hexagonal NaInSbH (space group P63mc); PET-MAD-S 1.6 (machine-learned potential) (remark: without LO-TO splitting); ω_max(Γ) 1523 1/cm
rhombohedral ordered Cd0.4Hg0.6Te (space group R3m); PET-MAD-S 1.6+D3(BJ) (machine-learned potential) (remark: without LO-TO splitting); ω_max(Γ) 156 1/cm
orthorhombic Zr5Tl (space group Amm2); PET-OMat-S (machine-learned potential) (remark: without LO-TO splitting); ω_max(Γ) 169 1/cm
monoclinic La4Y2Ge3Se3 (space group C2/m); PET-OMat-S (machine-learned potential) (remark: without LO-TO splitting); ω_max(Γ) 176 1/cm
Li3AgCl4 (space group R3m); DFT-PBEsol (remark: without LO-TO splitting); ω_max(Γ) 407 1/cm
tetragonal ordered Sn0.75Si0.25O2 (space group I-42m); rigid-ion Morse (force field) (remark: without LO-TO splitting); ω_max(Γ) 875 1/cm
UCuSb (space group P63/mmc); DFT-PBEsol (remark: doubtful: this method may have relaxed the cell to another structure than the given one; without LO-TO splitting); ω_max(Γ) 152 1/cm
tetragonal Ba4Zr3O10 (space group I4/mmm); MACE-MPA-0 (machine-learned potential) (remark: without LO-TO splitting); ω_max(Γ) 702 1/cm
Li2HfSSe2 (space group C2/m); MACE-MPA-0 (machine-learned potential) (remark: without LO-TO splitting); ω_max(Γ) 405 1/cm
rhombohedral Fe2NiB3 (space group R32); DFT-PBEsol (remark: without LO-TO splitting); ω_max(Γ) 616 1/cm
tetragonal Sr2Pd3AgBi4 (space group P-4m2); SevenNet-0 (machine-learned potential) (remark: without LO-TO splitting); ω_max(Γ) 148 1/cm
C8H6BrN3O2 (space group P-1); rVV10 (remark: without LO-TO splitting); ω_max(Γ) 3105 1/cm
tetragonal La2Ir3CuZn4 (space group P-4m2); DFT-PBEsol (remark: without LO-TO splitting); ω_max(Γ) 239 1/cm
Al5Sc3 (space group Cmmm); DFT-r2SCAN (remark: without LO-TO splitting); ω_max(Γ) 325 1/cm
orthorhombic Ag3AlF8 (space group C222); PET-MAD-S 1.6 (machine-learned potential) (remark: without LO-TO splitting); ω_max(Γ) 628 1/cm
tetragonal ordered HgS0.75Se0.25 (space group P-4m2); DFT-PBEsol (remark: without LO-TO splitting); ω_max(Γ) 261 1/cm
HfWTi2Si4 (space group Pmm2); DFT-PBEsol (remark: without LO-TO splitting); ω_max(Γ) 429 1/cm
monoclinic MoNbAs3 (space group C2/m); PET-OMAD-S (machine-learned potential) (remark: without LO-TO splitting); ω_max(Γ) 286 1/cm
C10H12As2 (space group P-1); PET-OMat-S+D3(BJ) (machine-learned potential) (remark: without LO-TO splitting); ω_max(Γ) 3112 1/cm
trigonal LuTiTaO6 (space group P-31c); DFT-PBEsol (remark: without LO-TO splitting); ω_max(Γ) 748 1/cm
tetragonal Mg2CuInS4 (space group I-42m); DFT-PBEsol (remark: without LO-TO splitting); ω_max(Γ) 354 1/cm
tetragonal Cd4ZnSeTe4 (space group I-4m2); Stillinger-Weber (force field) (remark: without LO-TO splitting); ω_max(Γ) 260 1/cm
monoclinic IrGeTe4 (space group P2/m); rVV10 (remark: without LO-TO splitting); ω_max(Γ) 167 1/cm
tetragonal Fr2NaLiS2 (space group P-4m2); DFT-PBEsol (remark: without LO-TO splitting); ω_max(Γ) 294 1/cm
monoclinic C2H4N2S2 (space group P21/c), at a pressure of 4 GPa; PET-OMat-S+D3(BJ) (machine-learned potential) (remark: without LO-TO splitting); ω_max(Γ) 3032 1/cm
C12H6Se6 (space group C2/c); rVV10 (remark: without LO-TO splitting); ω_max(Γ) 3139 1/cm
Cu3Ta13 (space group Amm2); PET-MAD-S 1.6 (machine-learned potential) (remark: without LO-TO splitting); ω_max(Γ) 187 1/cm
La2Rh2PdGa3 (space group Amm2); PET-MAD-S 1.6 (machine-learned potential) (remark: without LO-TO splitting); ω_max(Γ) 236 1/cm
rhombohedral Mn6Si (space group R-3m); SevenNet-l3i5 (machine-learned potential) (remark: without LO-TO splitting); ω_max(Γ) 356 1/cm
orthorhombic Cd3Zn2Se2Te3 (space group Imm2); PET-OMat-S (machine-learned potential) (remark: without LO-TO splitting); ω_max(Γ) 189 1/cm
YGa3 (space group Pm-3m); DFT-r2SCAN (remark: without LO-TO splitting); ω_max(Γ) 212 1/cm
orthorhombic Mg2PtPd3 (space group Cmmm); DFT-PBEsol (remark: without LO-TO splitting); ω_max(Γ) 297 1/cm